Computed values

| Crystal | Space group | Case | Method | Carbon-13 contact hyperfine coupling [MHz] | b(¹³C) (where A∥ = a + 2b) [MHz] | N↑ − N↓ in the atom's Voronoi cell [electrons] |
|---|---|---|---|---|---|---|
| 4H-SiC | P63mc | osmium-on-silicon substitution (Os(Si)), 4H polytype, charge +1, spin 1/2, on the quasi-cubic site of Si, about Cs symmetry, nucleus: C with 3 Si at 1.90 to 1.91 Å and 1 Os at 1.98 Å, 1.98 Å from the atom with the most spin, mean of 3 alike | DD-PBE0 on HSE06 geometries | -10.2 | 3.81 | 0.033 |